r²SCAN ΔSCF predicts that H in an interstitial position neighboring a Be-for-Al substitution in AlN (charge 0, atom: N with 1 Be at 1.72 Å and 3 Al at 1.89 Å, 1.7 Å from the defect) (remark: such values missed their lab check) has a core-level N 1s binding-energy shift (relative to the perfect crystal) of -0.21 eV, an initial-state part of the N 1s shift (relative to the perfect crystal) of -0.17 eV and a final-state (screening) part of the N 1s shift (relative to the perfect crystal) of -0.04 eV.
r²SCAN ΔSCF on r²SCAN+rVV10 geometries gives an N atom (in C4H13N2Si; bonded to 2 C and Si; accepting an H bond from O) of the adsorbed product of the step O-H* + SiH(NMe2)3 → O-SiH(NMe2)2* + HNMe2 on Ge(100)(2×1) with 0.5 ML OH and 0.5 ML H paired on each dimer, with OH confined to one side of the row (surface coverage 0.78 nm⁻²) (remark: not checked against measurements; the product may have lower forms) a core-level N 1s binding-energy shift (relative to N bonded to 2 C and Si in gaseous SiH(NMe2)3) of -0.26 eV, an initial-state part of the N 1s shift (relative to N bonded to 2 C and Si in gaseous SiH(NMe2)3) of 1.01 eV and a final-state (screening) part of the N 1s shift (relative to N bonded to 2 C and Si in gaseous SiH(NMe2)3) of -1.27 eV.
r²SCAN ΔSCF on r²SCAN+rVV10 geometries gives an N atom (bonded to 2 C and Si) of intact adsorbed SiH3(NiPr2) on bare β-Si3N4 (0001) surface (surface coverage 0.67 nm⁻²) (remark: not checked against measurements; the surface is metastable, as it has a lower form; at best metastable, as a reacted form is lower) a core-level N 1s binding-energy shift (relative to N bonded to 2 C and Si in gaseous SiH3(NiPr2)) of 1.21 eV, an initial-state part of the N 1s shift (relative to N bonded to 2 C and Si in gaseous SiH3(NiPr2)) of 2.40 eV and a final-state (screening) part of the N 1s shift (relative to N bonded to 2 C and Si in gaseous SiH3(NiPr2)) of -1.19 eV.
HSE06 ΔSCF on r²SCAN+rVV10 geometries gives an N atom (bonded to 2 C and Ta, and to Si of the surface; N-C 1.49 to 1.50 Å, N-Ta 2.18 Å, N-surface Si 2.00 Å) of intact adsorbed Ta(NMe2)5 on clean (100) surface of silicon with p(2×2) ordering of buckled dimers (surface coverage 0.85 nm⁻²) (remark: not checked against measurements; partly dissociated, with a bond stretched by over 18%; at best metastable, as a reacted form is lower) a core-level N 1s binding-energy shift (relative to N bonded to 2 C and Ta in gaseous Ta(NMe2)5, a mean over 5 such atoms) of 2.64 eV.
HSE06 ΔSCF gives an N atom (bonded to 3 Si at 1.71 to 1.79 Å; 4.9 Å from the defect's centre; 0.2 Å into the amorphous Si3N4 from the interface) at interstitial H (charge -1; 0.8 Å into the Si from the interface) in a stack of (001)Si/Si3N4 structure (remark: atoms' shifts narrowly missed their lab check; one small model of the interface) a core-level N 1s binding-energy shift (relative to the same atom without the defect) of -0.31 eV.
HSE06 ΔSCF predicts that an N atom (bonded to 1 Ge at 1.78 Å and 3 Ga at 2.04 to 2.06 Å; bonded to the added Ge; 1.3 Å into the GaN from the interface at the Ga face (0001) of GaN) at a Ga dangling bond (backed by three N) with Ge in place of the Ga (charge +2; 1.2 Å into the GaN from the interface at the Ga face (0001) of GaN) in a stack of SiO2 on polar-face GaN (remark: atoms' shifts narrowly missed their lab check; one small model of the interface) has a core-level N 1s binding-energy shift (relative to the mean line inside the GaN without the defect) of 1.68 eV.
r²SCAN ΔSCF on r²SCAN+rVV10 geometries gives an N atom (in C8H24N4Ta; bonded to 2 C and Ta; N-C 1.45 Å, N-Ta 2.04 Å) of reacted Ta(NMe2)5 (split into C8H24N4Ta (on Al and Ru), C2H5N (on Al and Ru) and H (on Ru)) on clean RuAl(110) surface (surface coverage 1.00 nm⁻²) (remark: not checked against measurements; other products may be lower; the hole is probably overscreened in this small cell; a charge-transfer final state, so the main line may lie higher) a core-level N 1s binding-energy shift (relative to N bonded to 2 C and Ta in gaseous Ta(NMe2)5, a mean over 5 such atoms, after adding the adsorbate-free surface's work function) of 0.16 eV and a final-state (screening) part of the N 1s shift (relative to N bonded to 2 C and Ta in gaseous Ta(NMe2)5, a mean over 5 such atoms, after adding the adsorbate-free surface's work function) of -1.60 eV.
HSE06 ΔSCF predicts that an N atom (bonded to 2 Si at 1.63 to 1.65 Å with an angle of 118°; 2.8 Å from the defect's centre; 3.5 Å into the amorphous Si3N4 from the interface at the Ga face (0001) of GaN) at an N vacancy (charge 0; spin moment 1 μB; 5.1 Å into the amorphous Si3N4 from the interface at the Ga face (0001) of GaN) in a stack of Si3N4 on the polar faces of GaN (remark: atoms' shifts narrowly missed their lab check; one small model of the interface; the mean of any spin-split line; includes a wider rearrangement of the stack; atoms move off their sites; a lower structure may be missing; includes this model's interface dipole) has a core-level N 1s binding-energy shift (relative to the mean line inside the GaN without the defect) of -1.89 eV.
HSE06 ΔSCF on r²SCAN+rVV10 geometries predicts that an N atom (in C4H13HfN2O; bonded to 2 C and Hf; one of 2 alike) of the adsorbed product of the step O-Hf(C5H5)(NMe2)2* + H2O → O-Hf(NMe2)2(OH)* + CpH (earlier: HfCp(NMe2)3 binds at O-H and loses NMe2 as HNMe2) on (101) surface of α-cristobalite SiO2 with a single-silanol density of 4.9 nm⁻² (surface coverage 0.61 nm⁻²) (remark: not checked against measurements; the product may have lower forms) has a core-level N 1s binding-energy shift (relative to N bonded to 2 C and Hf in gaseous HfCp(NMe2)3, a mean over 3 such atoms) of 0.74 eV.
r²SCAN ΔSCF on HSE06 geometries gives an N atom (bonded to 3 Si at 1.74 to 1.79 Å; 3.6 Å from the defect's centre; 3.6 Å into the amorphous Si3N4 from the interface at the metal face (0001) of Al0.25Ga0.75N) at an N vacancy (charge +1; 5.3 Å into the amorphous Si3N4 from the interface at the N face (000-1) of Al0.25Ga0.75N) in a stack of Si3N4 on the polar faces of Al0.25Ga0.75N (remark: atoms' shifts narrowly missed their lab check; one small model of the interface; includes a wider rearrangement of the stack) a core-level N 1s binding-energy shift (relative to the same atom without the defect) of 0.11 eV.
r²SCAN ΔSCF on r²SCAN+rVV10 geometries gives an N atom (in C4H12N2Sb; bonded to 2 C and Sb, and to Hf of the surface; one of 2 alike) of the adsorbed product of the step O-H* + Sb(NMe2)3 → O-Sb(NMe2)2* + HNMe2 on hydroxylated monoclinic HfO2(-111) surface (2.3 terminal OH/nm², 2.3 bridging OH/nm²) (surface coverage 0.76 nm⁻²) (remark: not checked against measurements; the product may have lower forms; less sure, as electrons probably drifted into a level that the hole pulls down) a core-level N 1s binding-energy shift (relative to N bonded to 2 C and Sb in gaseous Sb(NMe2)3) of 0.54 eV and a final-state (screening) part of the N 1s shift (relative to N bonded to 2 C and Sb in gaseous Sb(NMe2)3) of -1.14 eV.
r²SCAN ΔSCF on r²SCAN+rVV10 geometries gives an N atom (in C3H9AlN; bonded to 3 C and Al) of reacted AlH3(NMe3) (split into C3H11AlN (on Ir and O) and H (on Ir)) on Ir(111)-(2×2) with 0.25 ML of O in fcc sites (surface coverage 0.98 nm⁻²) (remark: not checked against measurements; other products may be lower; the hole is probably overscreened in this small cell) a core-level N 1s binding-energy shift (relative to N bonded to 3 C and Al in gaseous AlH3(NMe3), after adding the adsorbate-free surface's work function) of 0.74 eV and a final-state (screening) part of the N 1s shift (relative to N bonded to 3 C and Al in gaseous AlH3(NMe3), after adding the adsorbate-free surface's work function) of -1.60 eV.
PBEsol ΔSCF on r²SCAN+rVV10 geometries predicts that an N atom (in NH4, which has no bond to the surface; bonded to 4 H; donating 3 H bonds to S) of reacted NH3 (turned into NH4 (with H from the slab, with no bond to the surface)) on zinc-blende ZnS(110), with one H2S for each top Zn, a third of them split into SH and H (coverage 0.82 per nm²) (remark: not checked against measurements; the surface is metastable, as it has a lower form; other products may be lower) has a core-level N 1s binding-energy shift (relative to N bonded to 3 H in gaseous NH3) of 1.35 eV.
HSE06 ΔSCF predicts that an N atom (bonded to 2 Si at 1.68 to 1.72 Å and 1 Al at 1.86 Å; bonded to the added Al; 2.9 Å into the amorphous Si3N4 from the interface) at a Si dangling bond (backed by three N) with Al in place of the Si (charge -1; spin moment 1 μB; 2.1 Å into the amorphous Si3N4 from the interface) in a stack of SiO2 film on Si3N4 (remark: atoms' shifts narrowly missed their lab check; one small model of the interface; the mean of any spin-split line) has a core-level N 1s binding-energy shift (relative to the mean line inside the amorphous Si3N4 without the defect) of -1.74 eV.
PBEsol ΔSCF on r²SCAN+rVV10 geometries gives an N atom (bonded to 2 C and Zr, and to Zr of the surface; one of 2 alike) of intact adsorbed Zr(NMe2)4 on (-111)-oriented monoclinic ZrO2 after surface hydroxylation (4.5 × 10¹⁴ OH/cm² in bridging sites) (surface coverage 0.75 nm⁻²) (remark: not checked against measurements; a bond of the surface opens) a core-level N 1s binding-energy shift (relative to N bonded to 2 C and Zr in gaseous Zr(NMe2)4) of -0.44 eV.
PBEsol ΔSCF on r²SCAN+rVV10 geometries predicts that an N atom (in C2H6N; bonded to 2 C, and to Ti of the surface) of the adsorbed product of the step HfCp(NMe2)3 → Hf(C5H5)(NMe2)2* + NMe2* on clean TiN(100) surface (surface coverage 0.86 nm⁻²) (remark: not checked against measurements; the program warned about the relaxation's electronic state; the product may have lower forms; the hole is probably overscreened in this small cell) has a core-level N 1s binding-energy shift (relative to N bonded to 2 C and Hf in gaseous HfCp(NMe2)3, a mean over 3 such atoms, after adding the adsorbate-free surface's work function) of -2.12 eV.
PBEsol ΔSCF on r²SCAN+rVV10 geometries gives an N atom (in C2H6N; bonded to 2 C, and to Ga of the surface) of reacted SiH(NMe2)3 (split into C4H12N2Si (on Ga and O), H (on Ga) and C2H6N (on Ga)) on bare β-Ga2O3 (010) surface (surface coverage 0.73 nm⁻²) (remark: not checked against measurements; the surface is metastable, as it has a lower form; other products may be lower) a core-level N 1s binding-energy shift (relative to N bonded to 2 C and Si in gaseous SiH(NMe2)3) of -0.13 eV.
HSE06 ΔSCF on r²SCAN geometries predicts that a Sc-for-B substitution in cubic BN (charge 0, atom: N with 3 B at 1.51 Å and 1 Sc at 1.89 Å, 1.9 Å from the defect) (remark: such values missed their lab check) has a core-level N 1s binding-energy shift (relative to the perfect crystal) of -1.19 eV.
r²SCAN ΔSCF on r²SCAN+rVV10 geometries predicts that an N atom (in C2H6N; bonded to 2 C, and to 2 Ta of the surface) of the adsorbed product of the step Ti(NMe2)4 → Ti(NMe2)3* + NMe2* on bare Ta(110) slab (surface coverage 0.81 nm⁻²) (remark: not checked against measurements; the product may have lower forms) has a core-level N 1s binding-energy shift (relative to N bonded to 2 C and Ti in gaseous Ti(NMe2)4, after adding the adsorbate-free surface's work function) of 0.63 eV, an initial-state part of the N 1s shift (relative to N bonded to 2 C and Ti in gaseous Ti(NMe2)4, after adding the adsorbate-free surface's work function) of 2.65 eV and a final-state (screening) part of the N 1s shift (relative to N bonded to 2 C and Ti in gaseous Ti(NMe2)4, after adding the adsorbate-free surface's work function) of -2.02 eV.
r²SCAN ΔSCF on r²SCAN+rVV10 geometries predicts that an N atom (in C8H18N2W; bonded to C and W, and to Ga of the surface) of the adsorbed product of the step O-H* + O-W(NtBu)2(NMe2)* → (O)2W(NtBu)2* + HNMe2 (earlier: W(NtBu)2(NMe2)2 binds at O-H and loses NMe2 as HNMe2) on OH-terminated amorphous InGaZnO4 (6.9 OH nm⁻²) (surface coverage 0.86 nm⁻²) (remark: not checked against measurements; one small patch, and a learned potential made the glass; the surface is metastable, as it has a lower form; the product may have lower forms) has a core-level N 1s binding-energy shift (relative to N bonded to C and W in gaseous W(NtBu)2(NMe2)2) of 0.35 eV, an initial-state part of the N 1s shift (relative to N bonded to C and W in gaseous W(NtBu)2(NMe2)2) of 1.06 eV and a final-state (screening) part of the N 1s shift (relative to N bonded to C and W in gaseous W(NtBu)2(NMe2)2) of -0.71 eV.
HSE06 ΔSCF on r²SCAN+rVV10 geometries gives an N atom (in C9H17HfN2; bonded to 2 C and Hf; N-C 1.45 to 1.46 Å, N-Hf 2.04 Å) of reacted HfCp(NMe2)3 (split into C9H17HfN2 (on O) and C2H6N (on Sn)) on SnO2(110) (rutile, clean surface) (surface coverage 0.78 nm⁻²) (remark: not checked against measurements; other products may be lower) a core-level N 1s binding-energy shift (relative to N bonded to 2 C and Hf in gaseous HfCp(NMe2)3, a mean over 3 such atoms) of 1.03 eV.
r²SCAN ΔSCF on r²SCAN+rVV10 geometries predicts that an N atom (bonded to H, and to O and Al of the surface; donating an H bond to O) of intact adsorbed NH on Al2O3(0001) (α phase, clean surface) (surface coverage 0.73 nm⁻²) (remark: not checked against measurements; less sure, as electrons probably drifted into a level that the hole pulls down) has a core-level N 1s binding-energy shift (relative to N bonded to 3 H in gaseous NH3) of -1.85 eV and a final-state (screening) part of the N 1s shift (relative to N bonded to 3 H in gaseous NH3) of -2.65 eV.
PBEsol ΔSCF on r²SCAN+rVV10 geometries predicts that an N atom (in C2H6N; bonded to 2 C, and to In of the surface) of the adsorbed product of the step Ti(NMe2)4 → Ti(NMe2)3* + NMe2* on clean InP(110) surface (surface coverage 0.68 nm⁻²) (remark: not checked against measurements; the product may have lower forms) has a core-level N 1s binding-energy shift (relative to N bonded to 2 C and Ti in gaseous Ti(NMe2)4) of -0.97 eV.
r²SCAN ΔSCF on HSE06 geometries predicts that an N atom (bonded to 3 Si at 1.71 to 1.89 Å; 2.4 Å from the defect's centre; 1.1 Å into the amorphous SiO2 from the interface at the Si face (0001) of 4H-SiC) at interstitial H (charge -1; 2.1 Å into the amorphous SiO2 from the interface at the Si face (0001) of 4H-SiC) in a stack of nitrided SiO2/4H-SiC (polar faces) (remark: atoms' shifts narrowly missed their lab check; one small model of the interface) has a core-level N 1s binding-energy shift (relative to the same atom without the defect) of -1.80 eV.